compound	case	functional	remark	result
Ta(110) (clean surface)	surface Ta atom (bonded to 10 Ta, and to N of the adsorbate; 0.2 Å above the adsorbate-free surface's top heavy atom; one of 2 alike) beside intact adsorbed HfCp(NMe2)3, surface concentration Γ = 0.81 nm⁻²	RPBE ΔSCF on r2SCAN+rVV10 geometries	its lab check passed, but had no case like this; partly dissociated, with a bond stretched by over 18%	E_B(Ta 4f7/2) (E_F = 0, calibrated to one experimental line) 21.96 eV; Ta 4f7/2 binding energy shift relative to the substrate peak 0.40 eV
dried amorphous SiO2 surface with strained, exposed Si and a free OH density of 1.4 nm⁻²	Ta atom (bonded to 5 N, and to O of the surface) of intact adsorbed Ta(NMe2)5, surface concentration Γ = 0.69 nm⁻²	HSE06 ΔSCF on r2SCAN+rVV10 geometries	its lab check passed, but had no case like this; one small patch, and a learned potential made the glass; the surface is metastable, as it has a lower form; its calibration, in a metal, may not carry over; at best metastable, as a reacted form is lower; less sure for a transition metal in a compound	E_B(Ta 4f7/2) (adsorbate-free surface E_vac = 0, calibrated to one experimental line) 31.37 eV